Computed values

| Compound | Functional | Result |
|---|---|---|
| Σ5(210) Fe bicrystal with Hf at the boundary | VASP (PBEsol) | E$_{seg}$ -1.16 eV per solute; segregation energy of the least strongly bound solute atom -1.16 eV; excess volume per GB area ΔV/A 1.06 Å |
| Σ5(310) Cu bicrystal with Y at the boundary | VASP (PBEsol) | E$_{seg}$ -2.13 eV per solute; embrittling potency of the solute -0.547 eV per solute; segregation energy of the least strongly bound solute atom -2.13 eV; excess volume per GB area ΔV/A 1.35 Å |